β-gallia, W_Ga, charge +1, spin 1, on the Ga site with 6 O at a mean 2.00 Å, about C1 symmetry, nucleus: Ga with 6 O at 1.92 to 2.08 Å, 3.1 Å from the atom with the most spin
functional: HSE06 hybrid DFT
C_Q(⁶⁹Ga): 11.2 MHz
asymmetry of the EFG tensor: 0.11
Voronoi spin population of the atom: 0.014 electrons
spin-up minus spin-down s occupation in the atom's PAW sphere: 0.011 electrons
p-orbital spin population in the atom's PAW sphere: 0.004 electrons
atomic d spin population ρ_d (PAW sphere): 0.001 electrons

wurtzite gallium(III) nitride in P63mc, hexagonal, Mg_Ga–Mn_Ga, charge +1, spin 1, about Cs symmetry, nucleus: Ga with 4 N at 1.93 to 2.02 Å, 3.2 Å from the atom with the most spin, mean of 2 alike
functional: r²SCAN on HSE06 geometries
C_Q(⁶⁹Ga): 25.8 MHz
Voronoi spin population of the atom: 0.011 electrons